Calculated properties

Task: estimate the DFT (r2SCAN) result for Cl trapped at a vacancy of Mo in Mo$_3$Si in Pm$\bar{3}$n, No. 223 (remark: not checked against measurements).
Answer: log10 of the vacancies per host atom needed to trap half of the Cl (100 °C) -79.6, log10 of the vacancies per host atom needed to trap half of the Cl (400 °C) -44.3 and log10 of the vacancies per host atom needed to trap half of the Cl (800 °C) -28.0

Task: estimate the hybrid DFT (HSE06) result for Fe on Al's site in GaAlSb2 in P-4m2 (an ordered alloy).
Answer: distance from the Fe atom to its nearest neighbour, Sb (charge 0) 2.63 Å, displacement of the Fe atom from the lattice site (charge 0) 0.02 Å, distance from the Fe atom to its nearest neighbour, Sb (charge -1) 2.64 Å and displacement of the Fe atom from the lattice site (charge -1) 0.02 Å